DFT results

| formula | symmetry | system | method | calculated E_gap [eV] | experiment |
|---|---|---|---|---|---|
| Au3Li7 | C2/m | on the lattice of Au3Ag7 | HSE06 | 0.00 | - |
| Zr3Ir | Pm-3n | on the lattice of Nb3Ir | PBEsol | 0.00 | unstrained Zr3Ir (I-42m): band gap 0 eV (a metal, no gap) |
| In5Ga3N8 | C222 | - | TASK | 1.18 | - |
| MnFe2Ni | P4/mmm | +1.6% biaxial strain in the (001) plane | HSE12s | 0.00 | - |
| BeSc2SiN4 | I-42m | - | HSE06 | 2.88 | - |
| W2GaC | P63/mmc | - | PBEsol | 0.00 | - |
| CsNaCd2Sb2 | P-3m1 | +1.5% uniaxial strain along [1-100] | PBEsol | 0.00 | - |
| stannite CuMn2InSe4 | - | -0.5% uniaxial strain along [110] | LC-ωPBE | 6.44 | - |
| CdPb4S5 | I4/mmm | +1% uniaxial strain along [100] | GW (G0W0@HSE06) | 1.34 | - |
| NiCo | Pm-3m | - | LDA (VWN) | 0.00 | - |
| CdSnZn2Te4 | I-4 | +1.5% biaxial strain in the (001) plane | r2SCAN | 0.52 | - |
| Li2MgY3S6 | C2/m | +0.75% shear strain between [001] and [010] | r2SCAN+SOC | 0.00 | - |